Calculations on a SiH2I2 adsorbate on Si-terminated CoSi2(111) bearing 9.0 Cl atoms nm⁻² (1.12 nm² cell) with rev-vdW-DF2 (remark: the surface itself rearranges; may include a further rebuilding of the surface) yield an I-Si bond length of the adsorbed species of 2.45 Å and a Si-H bond length of the adsorbed species of 1.49 Å.